DFT results

α-AlF3, (11-20) surface, reaction AlI3* → Al vacancy + AlI3(g) at a top Al atom (originally bonded to 5 F), periodic surface cell, 1.39 nm² in area by RPBE//r²SCAN+rVV10 (remark: not checked against measurements; a state may be metastable) -> desorption energy (E_des) of the etch product -0.15 eV
bare Ti(0001), C atom (bonded to 6 Ti of the surface) of reacted Mo(CO)6 (split into C4MoO4 (on Ti), C (on Ti), O (on Ti) and CO (on Ti)), coverage 0.84 per nm² by r²SCAN ΔSCF on r²SCAN+rVV10 geometries (remark: not checked against measurements; other products may be lower) -> C 1s core-level shift (work function of the adsorbate-free surface added) with respect to C bound to O and Mo in gaseous molybdenum hexacarbonyl -7.04 eV, initial-state part of the C 1s shift (relative to C bonded to O and Mo in gaseous hexacarbonylmolybdenum, after adding the adsorbate-free surface's work function) -3.72 eV, final-state (screening) part of the C 1s shift (relative to C bonded to O and Mo in gaseous hexacarbonylmolybdenum, after adding the adsorbate-free surface's work function) -3.32 eV
amorphous SiO2 with 4.1 OH per nm², band of the Si-O stretch of OH bonded to Si (mixed with the motion of the slab's own bonds; 4 modes per cell) at the reacting site before the step O-H* + SiMe3(NC4H8) → O-SiMe2(NC4H8)* + CH4, 1.5 nm² cell by GGA-PBEsol (remark: one small patch, and a learned potential made the glass) -> average length of the stretching bonds 1.628 Å
bare (111)-oriented platinum surface, Si atom (in C6H14NSi; bonded to N, and to 3 Pt of the surface) of reacted SiH3(NiPr2) (split into C6H14NSi (on Pt) and 3 × H (on Pt)), adsorbed at an areal density of 0.94/nm² by r²SCAN+rVV10 (remark: other products may be lower) -> Si–N bond length 1.67 Å, shortest Si–Pt bond length to the surface 2.26 Å, largest Si(adsorbate)–Pt(surface) bond distance 2.31 Å, vertical distance above the highest heavy atom of the adsorbate-free surface 1.6 Å
an extra O atom in amorphous Cu50Zr50, in one cell, at the most stable site, with nearby atoms Zr 2.19, Zr 2.23, Zr 2.27, Zr 2.30, Zr 2.41, Zr 2.46 Å away, without zero-point energy by RPBE on rescaled r²SCAN geometries (remark: not checked against measurements; a learned potential made the glass) -> energy change per atom on dissolving from triplet O2 gas into the most stable site -4.95 eV
cubic diamond (C), oxygen–vacancy pair (VC–OC), total spin moment of 1 μB in the +1 charge state and 2 μB in the 0 charge state by r²SCAN + one-dimensional multiphonon theory with HSE06 coupling (remark: may be a broken-symmetry spin state; from an extrapolated curve; other routes probably dominate; such values missed their lab check badly, and real capture can be far faster) -> σp (direct multiphonon, 300 K, q = 0) 2.4e-24 cm²
hydroxylated α-Al2O3(0001) (15.3 bridging OH/nm²), band of the skeletal bend at C bonded to three C and Ru (the lower in wavenumber of 2 such; one mode per cell) at the reacting site after the step O-H* + Ru(EtCp)2 → O-Ru(EtCp)* + EtCpH, computational cell 1.4 nm² in area by GGA-PBEsol (remark: such values missed their lab check in r2SCAN+rVV10; the product may have lower forms) -> vibrational frequency in the harmonic approximation 577 cm-1
GaN, complex formed by an interstitial fluorine atom and a cadmium-on-gallium substitution (F_i–Cd_Ga), charge -1, C1 but nearly Cs symmetry, local vibrational mode: the 4th highest of 8, mostly of atoms other than the defect's F, in a phonon gap by r²SCAN (remark: its lab check passed, but had no case like this) -> harmonic ¹⁴N → ¹⁵N isotope shift for an N atom 2.42 Å from the defect F atom -12.2 cm-1
monoclinic HfO2, complex formed by a titanium-on-hafnium substitution and a magnesium-on-hafnium substitution (TiHf–MgHf), charge -1, spin 1/2, about C1 symmetry, nucleus: O with 3 Hf at 2.03 to 2.16 Å, 2.9 Å from the atom with the most spin by r²SCAN on HSE06 geometries (remark: this charge is never the stable one) -> ¹⁷O NQCC -0.95 MHz, Voronoi spin population of the atom 0.033 electrons
Cl segregated to a substitutional site at the Σ5 (310)[001] STGB in fcc Cu, Cl at one atom per 0.20 nm² of GB, loading along the GB normal at 0 K, no Poisson relaxation, 40-site bicrystal cell, narrowest dimension 3.6 Å, GB separation 12 Å, strain from clean bicrystal length L0, σ > 0 in tension by r²SCAN -> σn at ε = 0% -6.2 GPa, σn at ε = 3% -0.6 GPa, σn at ε = 6% 3.9 GPa, σn at ε = 9% 7.5 GPa, σn at ε = 12% 8.7 GPa
Y at the Cu/α-Al2O3 coincidence phase boundary, (111) plane of Cu against the Al-terminated (0001) plane of α-Al2O3, 1 solute per 0.72 nm², 13:4 surface unit cell match, twist angle 13.9°, Al2O3 strain -4.2% and -4.2% by r²SCAN (remark: not checked against measurements; an idealized interface, with no sites tried inside the Al2O3; the cell's two interfaces act on each other across the thin layer; a lower, rearranged form isn't counted; the fracture surfaces are metastable) -> ΔE_seg^s, bulk Cu substitutional site → Cu fracture surface (negative if segregation is favored) -2.25 eV
non-crystalline Ga2O3, Ga atom (bonded to 6 O; to 4 O without the defect; 3.91 Å from the defect) at an O vacancy (charge +2; the missing O was bonded to 3 Ga; nearest metals Ga at 1.6 Å, Ga at 2.5 Å, Ga at 2.7 Å, Ga at 3.2 Å and Ga at 3.3 Å) by r²SCAN (remark: not checked against measurements; a learned potential made the glass; without the cell's charged background, about 0.2 eV higher per unit of positive charge; with the core hole its sign may differ) -> initial-state Ga 1s core-level binding energy shift relative to the Ga average in the defect-free film 0.10 eV, ΔEB(Ga 1s, initial state) with respect to the same site in the defect-free cell 0.19 eV
adsorbed CH2CC on Co/Si-terminated CoSi2(110) by r²SCAN+rVV10//rev-vdW-DF2 (remark: the same calculation in rev-vdW-DF2 missed its lab check) -> formation energy with CH4(g) and H2(g) as reference states 4.38 eV
a-In–Ga–Zn–O with cation ratio In:Ga:Zn = 1:4:1, O atom (bonded to 1 Ga and 2 Zn; 3.69 Å from the defect) at an O vacancy holding two H (charge +2; as one H on metal and a hydroxyl; the missing O was bonded to 3 Ga and 1 Zn; nearest metals Ga at 1.8 Å, Ga at 2.0 Å, Ga at 2.4 Å, Zn at 2.7 Å and Ga at 3.5 Å) by r²SCAN (remark: not checked against measurements; a learned potential made the glass; without the cell's charged background, about 0.2 eV higher per unit of positive charge; with the core hole its sign may differ) -> initial-state O 1s core-level binding energy shift relative to the O average in the defect-free film -0.62 eV, ΔEB(O 1s, initial state) with respect to the same site in the defect-free cell 0.06 eV
β-Si3N4 (space group P63/m), interstitial C, charge -2, no free-carrier scattering, 1e20 defects/cm³, averaged over directions by PBEsol (partly with r²SCAN force constants) + T-matrix and Boltzmann transport (remark: the same calculation in r2SCAN missed its lab check on dopants that give free carriers; the defect's scattering is probably a little low; this method makes the pure crystal's conductivity far too high) -> lattice thermal conductivity κL at 200 K 101 W/m·K, lattice thermal conductivity κL at 400 K 59.0 W/m·K, lattice thermal conductivity κL at 600 K 42.7 W/m·K
reaction HfHCpN* → HfH(Cp)* + N* on Hf/N-terminated HfN(100) by RPBE//rev-vdW-DF2 (remark: this method puts whole depositions too far uphill) -> ΔE_rxn (species adsorbed separately) 2.51 eV
RuAl (space group Pm-3m), Ta migration by the vacancy mechanism, starting from Ta on Ru's site and a vacancy of Ru, whose lowest pair has Ta moved to Al's site by r²SCAN (remark: not checked against measurements; an upper bound; activation energies built on it missed their lab check) -> migration barrier in all three dimensions 2.74 eV, E_saddle,max (solute hops) − E_min (solute–vacancy pair) 2.29 eV
zero-bias junction of w-Ga0.67Sc0.33N(0001) with Al-terminated RhAl(001) on both sides, 8 cation layers thick, ordered alloy with zigzag minority-cation chains, CsCl-type RhAl strained to match the film, abrupt interfaces, single domain by PBEsol on r²SCAN+rVV10 geometries (remark: the same calculation in HSE06 missed its lab check) -> φBn at the interface where P points from the electrode into the film 0.47 eV, Φn (P pointing toward the interface) 1.59 eV, p-type SBH (polarization away from the interface) 2.59 eV, φBp at the interface where P points from the film into the electrode 1.46 eV
Mo(110) with no preadsorbed species, band of the skeletal bend at N bonded to two C and two Mo (mixed with the rock of CH3 bonded to N; the higher in wavenumber of 2 such; one mode per cell) at the reacting site after the step SiMe3(NMe2) → SiMe3* + NMe2*, computational cell 1.1 nm² in area by rev-vdW-DF2 (remark: not checked against measurements; the product may have lower forms) -> IR intensity per cell with the field normal to the surface 0.0 km/mol
chromium at the (20-21)[1-210] symmetric tilt grain boundary in hcp ruthenium, solute on the Ru site 2.2 Å away from the interface plane, boundary area of 0.72 nm² per solute atom by r²SCAN (remark: this method missed its lab check) -> energy change on moving the solute from a substitutional site in bulk Ru to the segregation site -0.06 eV
monoclinic ZrO2 (space group P21/c), Ti on Zr's site next to interstitial F, charge -2, spin 1/2, about C1 symmetry, nucleus: Zr with 7 O at 2.03 to 2.33 Å, 3.74 Å from the atom with the most spin by r²SCAN on HSE06 geometries (remark: not checked against measurements) -> ⁹¹Zr quadrupole coupling constant CQ -34.7 MHz
reaction Si3H8* + Cl* → SiH3SiH2SiH2* + HCl* on Ni/Si-terminated NiSi(010) (axes b < a < c) by RPBE//rev-vdW-DF2 (remark: not checked against measurements; an adsorbate has partly split) -> ΔE_rxn (species adsorbed separately) 0.60 eV
Y at the Mo(001)/TiN(001) coincidence interface, 1 solute per 0.79 nm², 8:9 surface unit cell match, twist angle 45°, TiN strain -0.7% and -0.7% by RPBE (remark: the same calculation in r2SCAN missed its lab check; an idealized interface, with no sites tried inside the TiN) -> Rice-Wang ΔW_sep per solute, solute retained on the cleaved Mo surface (< 0 embrittling) -0.96 eV
4H-SiC (space group P63mc, no. 186), complex formed by a titanium-on-silicon substitution and a beryllium-on-silicon substitution (TiSi–BeSi), 4H polytype, charge 0, spin 1, on the hexagonal site of Si and the quasi-cubic site of Si, about Cs symmetry, nucleus: Ti with 4 C at 1.99 to 2.06 Å, part of the defect, 4.33 Å from the atom with the most spin by r²SCAN on HSE06 geometries (remark: transition-metal guests' couplings missed their lab check; the orbital term is left out, and may be large; in a test radical the isotropic part was over 25% off the all-electron value) -> axial component of the ⁴⁷Ti hyperfine tensor, (A∥ − a_iso)/2 -1.76 MHz
bilayer of a-ZrO2 on top of a-Al2O3, O atom (bonded to 2 Zr at 1.98 to 2.03 Å with an angle of 139°; 5.3 Å from the defect's centre; 5.2 Å into the amorphous ZrO2 from the other interface) at an O vacancy (charge +1; spin moment 1 μB; 1.8 Å into the amorphous ZrO2 from the interface) in a stack by HSE06 ΔSCF (remark: atoms' shifts narrowly missed their lab check; one small model of the interface; the mean of any spin-split line) -> XPS binding-energy shift of O 1s from the same atom's defect-free value 0.16 eV
a Si vacancy near the interface of Si2N2O on Si(001), 5.2 Å into the Si from interface 1, at a site bonded to 4 Si by HSE (remark: one site in one model; one charge is only metastable; a nearby site is lower; a lower state of another sort isn't counted; this method missed its lab check) -> (+2/+1) charge transition level above the Si VBM -0.15 eV, distance of the (+2/+1) trap level below EC of Si 1.28 eV, (+2/+1) charge transition level above the VBM of amorphous Si2N2O 1.33 eV, thermodynamic transition level (+2/+1), energy below the conduction band minimum of amorphous Si2N2O 3.68 eV, (+1/0) charge transition level above the Si VBM -0.22 eV, distance of the (+1/0) trap level below EC of Si 1.35 eV
amorphous ternary oxide containing indium and zinc in a mole ratio of 1 to 5, O atom (neighbours Zn at 1.97 Å (which has 4 O), Zn at 2.01 Å (4 O), Zn at 2.02 Å (3 O), Zn at 2.06 Å (5 O); 2.65 Å from the defect) at an O vacancy holding one H (charge -1; as H on metal; the missing O was bonded to 1 In and 3 Zn; nearest metals Zn at 1.8 Å, Zn at 2.0 Å, Zn at 2.2 Å, In at 2.7 Å and Zn at 3.0 Å) by r²SCAN (remark: not checked against measurements; a learned potential made the glass; it may ionize in a larger cell; metals trap two of the electrons, and in HSE06 such forms are almost never as stable as charge +1; includes a lasting rearrangement of the glass; without the cell's charged background, about 0.2 eV higher per unit of positive charge; with the core hole its sign may differ) -> initial-state O 1s core-level binding energy shift relative to the O average in the defect-free film 0.24 eV, ΔEB(O 1s, initial state) with respect to the same site in the defect-free cell 0.44 eV
hydroxylated (0001) slab of hexagonal La2O3 (OH coverage: 10.0 nm⁻²), adsorbed product of the step O-Hf(NEtMe)3* + H2O → O-Hf(NEtMe)2(OH)* + HNEtMe (earlier: Hf(NEtMe)4 binds at O-H and loses NEtMe as HNEtMe), adsorbed at an areal density of 0.83/nm² by r²SCAN on r²SCAN+rVV10 geometries (remark: one of several forms of this termination; the surface is metastable, as it has a lower form; the product may have lower forms) -> E_vac(with adsorbate) − E_vac(without adsorbate) 0.62 eV
CH3C(CH2)CH2* → CH3C(CH)CH2* + H* on θ-CuAl2(101) (Al/Cu-terminated) by harmonic transition-state theory on r²SCAN+rVV10//rev-vdW-DF2 (remark: the same calculation in rev-vdW-DF2 missed its lab check on barriers; the surface itself rearranges) -> log10(k1/s⁻¹), forward step, T = 200 °C 2.9, log10(k1/s⁻¹), forward step, T = 300 °C 4.6, log10(k1/s⁻¹), forward step, T = 400 °C 5.9
adsorbed SiH3SiH2 on Ir(211) with preadsorbed F at 12.8 atoms/nm², slab area 1.09 × 10⁻¹⁴ cm² per cell by rev-vdW-DF2 (remark: this method missed its lab check on clean surfaces; the layer rearranges into a higher form than its reference, and a lower one may exist; an adsorbate has partly split; an adsorbed state may be short-lived) -> formation energy with SiH4(g) and H2(g) as reference states -1.87 eV
AlN(0001), with NH2 on three in four of the top Al atoms and NH3 on the rest, then modified (NH2 replaced by Cl: 1.0 per nm²), recoil ejection of Cl from the surface, Cl coordinated to 1 Al of the surface, topmost atom 0.22 Å higher, Cl kicked straight out along the normal, lateral cell area 1.00 nm², 0 K by r²SCAN+rVV10 on r²SCAN geometries (remark: not checked against measurements) -> energy cost of removing a neutral chlorine atom with all atomic positions fixed 5.50 eV
an extra O atom in amorphous TaB2, mean over cells, most stable site half filled in equilibrium with ideal triplet O2 gas by PBEsol on rescaled r²SCAN geometries (remark: not checked against measurements; a most stable site has a host atom moved to another place, and a lower one may have been missed; a learned potential made the glass) -> log₁₀(P_gas/1 bar) at T = 25 °C -71.7, log₁₀(P_gas/1 bar) at T = 100 °C -55.3, log₁₀(P_gas/1 bar) at T = 400 °C -26.3